First-principles data

With ωB97M-V with measured sublimation enthalpies and rev-vdW-DF2's formation energy of the solid, we obtain for the reaction 2 Ti(C6H6)2(g) + 1/2 Si2Cl6(g) → TiSi(s) + TiCl3(g) + 2 C6H6(g) + 6 C2H2(g) (remark: this method missed its lab check) a reaction enthalpy at 298 K of 9.77 eV. Calculations on the reaction Mo(N(CH3)2)4(g) + 16 H2O(g) → Mo(s) + 8 CO2(g) + 28 H2(g) + 2 N2(g) with ωB97M(2) with measured sublimation enthalpies (remark: the same calculation in ωB97M-V missed its lab check) yield a reaction enthalpy at 298 K of 6.45 eV. With ωB97M-V with measured sublimation enthalpies and rev-vdW-DF2's formation energy of the solid, we obtain for the reaction Co(acac)2(g) + 2 SiH3N(CH3)2(g) → CoSi2(s) + 6/5 CH2CCCCH2(g) + 2 CH3NCH2(g) + 4 CO(g) + 43/5 H2(g) (acac: acetylacetonate) (remark: this method missed its lab check) a reaction enthalpy at 298 K of 10.30 eV. With ωB97M-V with measured sublimation enthalpies, we obtain for the reaction 1/2 [Cu(iPr-amd)]2(g) + 1/2 H2O2(g) → Cu(s) + CH3CH(CH3)NC(CH3)NC(CH3)CH3(g) + H2O(g) (iPr-amd: N,N'-diisopropylacetamidinate) (remark: this method missed its lab check) a reaction enthalpy at 298 K of -1.30 eV.